Calculated properties

Formula  System  Method  Remark  Thermochemical threshold energy at 0 K [eV]
dissociative ionization of gaseous Ni(CO)₂(PH₃) to Ni(CO)₂⁺ + PH₃ + 2e⁻ by electron impact  -  ωB97M-V//ωB97X-D3(BJ)  not checked against measurements; unsure, as CCSD(T) disagrees; the double hybrid and the other functionals disagree  8.30
the gas-phase dissociative ionization e⁻ + MeNHNH2 → CH3NHNH⁺ + H + 2 e⁻  parent molecule: methylhydrazine  PBE0-D3(BJ)//ωB97X-D3(BJ)  -  10.35
the gas-phase dissociative ionization e⁻ + InH2(NH2) → InH2⁺ + NH2 + 2 e⁻  -  r2SCAN-D4//ωB97X-D3(BJ)  not checked against measurements  9.87
gas-phase dissociative ionization e⁻ + GaMe(dmae) → Ga(dmae) + CH3⁺ + 2 e⁻  dmae: 2-dimethylaminoethoxo  PBE0-D3(BJ)//ωB97X-D3(BJ)  not checked against measurements  11.09
dissociative attachment of a free electron to ZrCl(NH₂)₃ (gas phase, products Zr(NH₂)₃⁻ and Cl)  -  CCSD(T)//ωB97X-D3(BJ)  not checked against measurements  4.91
dissociative attachment of a free electron to SnBrI (gas phase, products SnBr⁻ and I)  -  ωB97M-V//ωB97X-D3(BJ)  not checked against measurements  1.19
the gas-phase dissociative electron attachment e⁻ + OsOF4 → OsF4 + O⁻  -  r2SCAN-D4//ωB97X-D3(BJ)  not checked against measurements; a ground state's spin is unsure  3.64
gas-phase dipolar dissociation e⁻ + Mo(C₂H₄)(CO)₄ → Mo(C₂H₄)(CO)₃⁻ + CO⁺ + e⁻  -  B2GP-PLYP-D3(BJ)//ωB97X-D3(BJ)  not checked against measurements  14.12